{"compound": "calcium gallium arsenide Ca3Ga2As4", "space_group": "C2/c", "method": "DFT (r2SCAN)", "remark": "without LO-TO splitting", "highest Γ-point phonon frequency [1/cm]": 263}
{"compound": "copper lutetium selenide CuLuSe2", "space_group": "P3m1", "system": "in the unit cell of CuGaSe2", "method": "PET-MAD-S 1.6 (machine-learned potential)", "remark": "without LO-TO splitting", "highest Γ-point phonon frequency [1/cm]": 235}
{"compound": "strontium magnesium germanide SrMgGe", "space_group": "Pnma", "method": "DFT-PBEsol", "remark": "without LO-TO splitting", "highest Γ-point phonon frequency [1/cm]": 248}
{"compound": "Mg2La2Pd intermetallic", "space_group": "I4/mmm", "system": "(001) plane strained biaxially by -1.5%", "method": "PET-MAD-S 1.6 (machine-learned potential)", "remark": "without LO-TO splitting", "highest Γ-point phonon frequency [1/cm]": 223}
{"compound": "sodium indium tin fluoride NaInSnF6", "space_group": "P312", "system": "(0001) plane strained biaxially by -0.5%", "method": "SevenNet-0 (machine-learned potential)", "remark": "without LO-TO splitting", "highest Γ-point phonon frequency [1/cm]": 511}
{"compound": "Ga4HgP4Te", "space_group": "R3m", "method": "DFT-PBEsol", "remark": "without LO-TO splitting", "highest Γ-point phonon frequency [1/cm]": 360}
{"compound": "As2CaO8Pt", "space_group": "C2/m", "system": "(001) plane strained biaxially by +2%", "method": "DFT-PBEsol", "remark": "without LO-TO splitting", "highest Γ-point phonon frequency [1/cm]": 915}
{"compound": "calcium palladium hydride CaPdH6", "space_group": "R-3m", "method": "PET-MAD-S 1.6 (machine-learned potential)", "remark": "without LO-TO splitting", "highest Γ-point phonon frequency [1/cm]": 2097}